Formula & Case & Theory & Remark & Result \\
\hline
OH-covered a-InGaZnO₄ with 6.9 OH nm⁻² & reaction O-H* + O-AlEt2* → (O)2AlEt* + C2H6 (later ligand exchange; following O-H* + AlEt3 → O-AlEt2* + C2H6; the grafted Al is bonded to one O and one OH of the surface), lateral cell area of 1.16 nm² & r2SCAN+rVV10 & one patch of a glass that a learned potential made; other bonds change too; the saddle covers only part of the step & q_B(reacting O, TS) -1.24 e; q_B(reacting H, TS) 0.41 e; q_B(reacting Al, TS) 2.48 e; q_B(reacting C, TS) -0.59 e \\
α-cristobalite SiO₂(101) with 4.9 Si-CH₃ per nm² and adsorbed C₂H₆ & 0.61 intact molecules per nm² & r2SCAN+rVV10 & - & closest nonbonded H···H contact between adsorbate and surface 2.29 Å; largest Δr(C–H) upon adsorption 0.002 Å; largest Δd(C-C) on adsorption 0.000 Å \\